hydroxylated m-ZrO2(-111) with 4.5 × 10¹⁴ bridging OH/cm², reaction C4H9O2* + H2O → C4H10O2 + OH* at a full inhibitor layer of butanal (bound by butanal + H* → C4H9O*; 3.0 per nm²), 1.33 nm² supercell / r2SCAN+rVV10 / length of the new O-Zr bond in the product 2.07 Å